When a nearest-neighbor Be_{i}–Ca_{Ga} pair in wurtzite GaN (P63mc) (charge state +1, C1 symmetry, close to Cs) is calculated with PBEsol at r2SCAN's lattice (remark: further local modes may be missing), the smallest bond length r(Be–N) at the defect centre is 1.601 Å.